First-principles data

La2O3(0001) covered by Pb(111) | r2SCAN+rVV10 (remark: this method failed a lab check: a work of adhesion's change between two substrates) | W_sep 0.45 J m-2 | interfacial work of adhesion (bounded above by 2γ of the metal) 0.45 J m-2 | Young's contact angle 92 deg